Simulation summary

Within HSE, BaSrHg2Sb2 (space group P-3m1) (at 6 GPa) is found to have a theoretical band gap of 0.00 eV.
In₂NbBr₆ (space group C2/m) was studied in r²SCAN, where its volume equals 31.8 Å³/atom.